crystal	symmetry	system	theory	remark	result
Ni(CH2CHCH2)2(ads) → Ni(CH2CHCH2)(CH2CCH2)(ads) + H(ads) on NiSi2(111) (Si termination, Ni precoverage 15.6 nm⁻²)	-	A = 1.15 nm²	rev-vdW-DF2	this method missed its lab check on clean surfaces' barriers	transition-state energy referenced to the vapour-phase reactant -1.54 eV
initially bare α-Al2O3(1-102), after replacing 1.6 O per nm² by S	-	reaction O(surface) + H2S(g) → S(surface) + H2O(g), cell area 1.22 nm²	(RPA+rSE)@PBEsol//r2SCAN+rVV10	not checked against measurements	cumulative average reaction energy up to this coverage, starting from zero 0.77 eV
4H-silicon carbide	#186	oxygen-for-carbon substitution complexed with a phosphorus-for-silicon substitution, 4H polytype, charge +2, Cs symmetry, local vibrational mode: the only one, mostly of atoms other than the defect's P and O, in a phonon gap	PBEsol at r2SCAN's lattice	its lab check passed, but had no case like this	harmonic frequency 710 cm^-1
aqueous cleavage of the Si-O bond of Si(OH)2-O in the ring Si(OH)2O(SiH2O) (a cluster model of strained SiO2) by HO2⁻ (keeping its O-O bond)	-	3 additional explicit water molecules, 1 M etchant, associative mechanism	LC-ωPBE-D3(BJ)/SMD//B3LYP-D4	this method missed its lab check; another of the molecules may react from a side branch more easily	effective activation Gibbs energy at 25 °C (maximum rise above the lowest preceding minimum, reactants included) 35.9 kJ mol⁻¹; log10(k_Eyring/s⁻¹) per bond at 25 °C with 1 mol/L etchant 6.5
Hf-O bond scission of Hf(OSiH3)2(OH)-OSiH3 by water in aqueous solution, as a cluster model of Hf silicate	-	microsolvated by 3 additional waters, hydrolysis in pure water	r2SCAN-D4/SMD//B3LYP-D4	this method missed its lab check; the metal has fewer neighbors than in many solids, so may react far more easily than its film; the metal may hold too few waters; ωB97M-V's barriers on metals are below measured ones; forms with a further bridge, which can be much lower, were left out	effective activation Gibbs energy at 25 °C (maximum rise above the lowest preceding minimum, reactants included) 55.2 kJ mol⁻¹; log10 of the Eyring rate constant per bond (s⁻¹) in pure water at 25 °C 3.1
am-InGaZnO4	-	O atom (bonded to 1 In, 1 Ga and 1 Zn; 3.39 Å from the defect) at an O vacancy with one H 3.4 Å away (charge -1; as H on metal; the missing O was bonded to 3 In and 1 Ga; the metals nearest to the vacant site are Ga at 1.5 Å, Zn at 1.9 Å, Ga at 2.2 Å, Zn at 3.2 Å and Ga at 3.3 Å)	DFT (r2SCAN)	not checked against measurements; a learned potential made the glass; metals trap two of the electrons, and in HSE06 such forms are almost never as stable as charge +1; without the cell's charged background, about 0.2 eV higher per unit of positive charge; with the core hole its sign may differ	initial-state oxygen 1s core-electron binding energy minus its mean value in the film without defects -0.23 eV; ΔE_B(O 1s, initial state) with respect to the same site in the defect-free cell -0.09 eV
cubic PtAl2 (platinum dialuminide)	#225	freestanding 1.46-nm-thick (110)-oriented thin film, at 300 K, for charge transport in the [001] direction in a slab of 7 atomic planes	PBEsol + non-self-consistent spin-orbit coupling on rescaled r2SCAN geometries	not checked against measurements	ballistic conductance per unit width at E − E_F = -0.2 eV 10.7 G₀/nm; ballistic conductance per unit width at E − E_F = -0.1 eV 10.7 G₀/nm; ballistic conductance per unit width at E − E_F = +0.1 eV 10.3 G₀/nm; ballistic conductance per unit width at E − E_F = +0.2 eV 10.4 G₀/nm
one Sr atom on a free-standing octahedral (1T) HfSe2 monolayer missing one Se atom from the upper face and a nearest Se atom from the lower face	-	-	HSE06+rVV10 on r2SCAN+rVV10 geometries	not checked against measurements; the empty opening is metastable	activation energy for penetration of the sheet from the site where it lands 1.62 eV; activation energy for penetration of the sheet from its lowest-energy site 1.65 eV
pristine (001) facet of C54-type TiSi2	-	surface Ti atom (bonded to H and 8 Si; level with the adsorbate-free surface's top heavy atom) beside intact adsorbed SiH3Cl, adsorbed at a surface density of 0.64 × 10¹⁴ per cm²	RPBE ΔSCF on r2SCAN+rVV10 geometries	its lab check passed, but had no case like this; the thin slab distorts; the surface is metastable, as it has a lower form; its calibration, in a metal, may not carry over; at best metastable, as a reacted form is lower	Ti 2p3/2 binding energy (referenced to the Fermi level, calibrated to one measured line) 453.93 eV
Mn substituting for Si at the (011) twin boundary in MnP-type NiSi	-	3.01 solute atoms per nm²	LDA + Landauer transport	the same calculation in r2SCAN missed its lab check on pure metals' clean boundaries; the solute hardly binds there; the solute's site lies off the boundary plane; the solute changed the boundary's structure; what a magnetic solute adds depends strongly on the functional; may not be converged	increase in resistance-area product over the clean boundary 0.47 fΩ m²; AR 2.23 fΩ m²; mean electron reflection probability 56.1 %; area-normalized Landauer conductance 0.2511 ×10¹⁵ S/m²
a-Ga-Zn-O (cation ratio Ga:Zn = 2:1)	-	Zn atom (neighbours O at 1.93, 1.96 and 2.00 Å; H at 1.65 Å; nearest metal Ga at 2.81 Å; 1.65 Å from the defect) at interstitial H (charge -1; as H on metal; nearest metals Zn at 1.7 Å, Ga at 1.7 Å, Ga at 2.8 Å, Ga at 3.0 Å and Ga at 3.4 Å)	HSE06 on r2SCAN geometries	such values missed their lab check; a learned potential made the glass; usually not the lowest form at this charge	⁶⁷Zn NMR quadrupolar coupling parameter C_Q 12.3 MHz; EFG asymmetry parameter η 0.72
S in-diffusion saddle point at the (110)-oriented Nb surface	-	sulfur coverage 1.6 nm⁻², connecting the most favorable sites on the surface and at most 2.15 Å beneath it	rev-vdW-DF2	-	vertical position of S above the clean surface's outermost atoms -0.05 Å; d_min(S–Nb) 2.34 Å; atoms-in-molecules (AIM) charge of sulfur -1.25 e
splitting of surface-bound H2O into surface-bound OH and H on the iridium (211) surface already carrying 1.6 cyclopentadienyl ligands per square nanometer	-	A = 1.82 nm²	harmonic transition-state theory on RPBE//rev-vdW-DF2	-	200 °C forward rate constant, log10(k/s⁻¹) 8.4; 300 °C forward rate constant, log10(k/s⁻¹) 9.1; 400 °C forward rate constant, log10(k/s⁻¹) 9.6; base-10 logarithm of the per-site reverse rate constant in s⁻¹ at 300 °C and unit coverages 3.2
initially bare GaN(10-10), after adsorbing 4.1 H per nm²	-	0.99 nm² cell	rev-vdW-DF2//r2SCAN+rVV10	-	vacuum-level shift ΔE_vac from the unmodified surface, with the slab-interior potential as reference -0.09 eV
cleavage of the Si–N bond in the silicon nitride model cluster Si(NH2)2F-NHSiH3 by aqueous HF2⁻ in the presence of NH4⁺	-	3 additional explicit water molecules, 1 M preassociated etchant, associative pathway	r2SCAN-D4/SMD//B3LYP-D4	this method missed its lab check	relative Gibbs energy of the pre-reactive complex (25 °C, separated reactants as zero) 12.7 kJ mol⁻¹; free-energy difference at 25 °C (first intermediate, an adduct, minus separated reactants) -36.9 kJ mol⁻¹; ΔG(IM2) relative to isolated reactants (adduct, T = 25 °C) -30.8 kJ mol⁻¹; G(TS3, Si-O forming) − G(separated reactants) at 25 °C -13.0 kJ mol⁻¹; relative free energy ΔG of the adduct INT3 at 25 °C with the separated reactants as reference -61.5 kJ mol⁻¹
bare InAs(110)	-	surface As atom (bonded to H and 3 In; 0.4 Å below the adsorbate-free surface's top heavy atom) beside the adsorbed product of the step NH3 → NH2* + H* (NH3 dissociates at a bond to H), coverage 0.64 per nm²	HSE06 ΔSCF on r2SCAN+rVV10 geometries	its lab check passed, but had no case like this; its calibration, in a metal, may not carry over; the product may have lower forms	As 3d5/2 core-level binding energy (CLBE, from the surface's pre-adsorption vacuum level, aligned to one measured peak) 45.96 eV
MgSiO3 in non-crystalline form	-	one H2O molecule, at one cell's bottleneck, in a ring of 1 Mg, 4 Si and 5 O atoms, centred 1.8 Å from the nearest atom of the undisturbed glass, closest contact H to O 1.57 Å	r2SCAN+rVV10	not checked against measurements; a learned potential made the glass; bonds of the glass change; for the intact gas, which may also react with the glass; a lower path may be missing	energy barrier for permeation from the gas phase to the highest saddle point on the most favourable path through the glass 1.47 eV; diffusion barrier (highest point on the lowest-barrier path through the glass, relative to the lowest-energy site) 2.87 eV; zero-point energy correction to the permeation barrier 0.15 eV
aqueous [Ge(C4H5O5)(OH)3]	-	tetrahedral, singlet, ligand bound by 1 alcohol O, protonated at carboxyl O ×2; ligand, in any protonation state: L-malate	ωB97M-V/SMD//B3LYP-D4 with no outer waters	-	net atomic charge of germanium from intrinsic atomic orbitals 1.75 e; intrinsic atomic orbital charge on the L-malate ligand -0.35 e; ⟨q_IAO⟩ of the OH ligands -0.47 e; IAO charge on the most positive H 0.440 e
hydroxylated α-cristobalite SiO2(101) (single silanols, 4.9 OH/nm²)	-	C atom (in a molecule with no bond to the surface; bonded to H, 2 C and Ru; one of 5 alike) of intact adsorbed (2,4-dimethylpentadienyl)(ethylcyclopentadienyl)ruthenium, adsorbed at a surface density of 0.61 × 10¹⁴ per cm²	HSE06 ΔSCF on r2SCAN+rVV10 geometries	not checked against measurements	core-level C 1s binding-energy shift (relative to C bonded to H, 2 C and Ru in gaseous Ru(EtCp)(dmpd), a mean over 5 such atoms) 0.34 eV
Mo at the coincidence-site interface formed by joining Cu(111) to Ru(0001)	-	one solute atom per 0.72 nm², with Ru strained -2.7% and -2.7% to fit a 13:12 surface-cell match at 16.1° rotation	DFT (r2SCAN)	this method missed its lab check; an idealized interface, with no sites tried inside the Ru; the conductor would break within itself first	Rice-Wang ΔW_sep per solute, solute retained on the cleaved Ru surface (< 0 embrittling) 0.57 eV; change in work of separation per area for cleavage that leaves the solute on ruthenium 0.13 J/m^2
c-silicon	-	gallium on a lattice site complexed with tellurium on a lattice site, charge 0, spin 1/2, about C3v symmetry, nucleus: Si with 4 Si at 2.35 to 2.36 Å, 5.77 Å from the atom with the most spin, mean of 3 alike	PBEsol on HSE06 geometries	the cell is far too small for this state; sensitive to the k-mesh; the isotropic part lacks core polarization	Si-29 contact hyperfine constant -23.1 MHz; ²⁹Si dipolar hyperfine coupling T (A∥ = a_iso + 2T) -0.17 MHz
clean TiN(100) slab	-	band of the symmetric Si-C stretch of CH3 bonded to Si (one mode per cell) at the reacting site after the step SiMe3Cl → SiMe3* + Cl*, simulation cell of 1.2 nm²	DFT-PBEsol	the product may have lower forms	bond length averaged over the stretching bonds 1.889 Å
the transition state of the gas-phase ligand exchange PtF6 + SiH2Cl2 → PtClF5 + SiH2ClF	-	triplet path, step 2 of 2	ωB97X-D3(BJ)	-	imag. freq. (abs. value) 122 cm^-1; net charge of the first reactant fragment from Hirshfeld population analysis -0.24 e; total spin population on the atoms of the first reactant 1.06
complexation equilibrium [Ge(H2O)4]²⁺ + H2PO4⁻ ⇌ [Ge(H2PO4)(H2O)2]⁺ + 2 H2O in water	-	ligand, in any protonation state: phosphate	ωB97M-V/SMD//B3LYP-D4 with 12 explicit outer waters	this method missed its lab check; the method's mean absolute error on like measurements is 2.5 log units	log K for binding at 25 °C 3.9; standard reaction Gibbs energy at 25 °C -22.2 kJ mol⁻¹
dissociation of adsorbed Ni(CH2CHCH2)(CH2CHCH) into adsorbed Ni(CH2CHCH2) and CH2CHCH on the Al-terminated NiAl(100) surface	-	-	rev-vdW-DF2	this method missed its lab check	activation energy (E_a) relative to the adsorbed reactant state 0.65 eV
baddeleyite-type hafnium oxide	-	nitrogen-for-oxygen substitution complexed with a sulfur-for-oxygen substitution, charge 0, spin 1/2, on the O site with 4 Hf at a mean 2.20 Å and the O site with 3 Hf at a mean 2.08 Å, about C1 symmetry, nucleus: O with 3 Hf at 2.02 to 2.23 Å, 4.86 Å from the atom with the most spin	r2SCAN on HSE06 geometries	this charge is never the stable one	electric quadrupole interaction constant eQV_zz/h of O-17 0.77 MHz; Voronoi spin population of the atom 0.030 electrons
the gas-phase dissociative ionization e⁻ + Ti(SiH3)(NMe2)3 → Ti(SiH3)(NMe2)2⁺ (rearranged) + NMe2 + 2 e⁻	-	-	r2SCAN-D4//ωB97X-D3(BJ)	not checked against measurements; a ground state's spin is unsure	0 K thermochemical limit for the reaction 9.77 eV
gaseous AuC10H17N2 in the saturated vapor over solid Au2(C10H17N2)2 (C10H17N2 has SMILES CC1(C)CC2CC(C)(C)[N-]C2=N1)	-	crystal type: molecular, space group: Pbca, formula units per cell: 4	r2SCAN+rVV10//rev-vdW-DF2	the same calculation in rev-vdW-DF2 missed its lab check on differences between like compounds; melting and decomposition are ignored	mole fraction at the temperature giving a vapor pressure of 1 Torr 9.2e-18
gaseous W(tBu)F5	-	name: (tert-butyl)pentafluorotungsten	G0W0@ωB97X-D3(BJ)//ωB97X-D3(BJ)	not checked against measurements	BE of occupied level 1 (levels counted from the highest, degeneracies grouped) 10.5 eV; BE of occupied level 2 (levels counted from the highest, degeneracies grouped) 12.6 eV; BE of occupied level 3 (levels counted from the highest, degeneracies grouped) 13.7 eV; BE of occupied level 4 (levels counted from the highest, degeneracies grouped) 14.0 eV; BE of occupied level 5 (levels counted from the highest, degeneracies grouped) 14.4 eV; BE of occupied level 6 (levels counted from the highest, degeneracies grouped) 14.5 eV
cubic TiC (titanium carbide)	#225	P(i) migration, ground state P on a C site with the C atom pushed out, 1 bar each of PH3 and H2, dilute limit, no compound formation	PBEsol + harmonic transition-state theory on rescaled r2SCAN geometries and vibrations	not checked against measurements; the lowest interstitial has a host atom off its site, which may take a high barrier to reach; in the undisturbed crystal it would dissolve less, bind to vacancies more strongly and perhaps move faster; a lower path may have been missed; reaching this path from the most stable site may cost more	log₁₀ of the permeability Φ (atoms m⁻¹ s⁻¹) at 100 °C -76.5; log₁₀ of the permeability Φ (atoms m⁻¹ s⁻¹) at 400 °C -32.1; log₁₀ of the permeability Φ (atoms m⁻¹ s⁻¹) at 800 °C -11.4
the reaction Cu(P(CH3)3)(Cp)* → Cu(cyclo[CCHCHCHCH])(P(CH3)3)* + H* on Al-terminated θ-CuAl2(001) precovered with 6.6 CH3 per nm²	-	1.83 nm² cell	optB88-vdW//rev-vdW-DF2	the same calculation in rev-vdW-DF2 missed its lab check on clean surfaces' barriers; the surface itself rearranges; the layer rearranges into a higher form than its reference, and a lower one may exist	activation energy (E_a) relative to the adsorbed reactant state 1.17 eV
ZrC	Fm-3m	Cr migration by the vacancy mechanism, on Zr's site, paired with a vacancy of Zr, rich limits set by the pure elements or spontaneous vacancies, ignoring other compounds	PBEsol on r2SCAN geometries	the same calculation in r2SCAN missed its lab check; a lower path may be missing; diffusion in real samples may be far faster	activation energy of diffusion with equilibrium vacancies, Zr-rich 11.02 eV; activation energy of diffusion with equilibrium vacancies, C-rich 10.05 eV